Simulation summary

formula, space group, functional, calculated band-gap energy [eV]
VSnSbO6, #102, r²SCAN+U, 1.34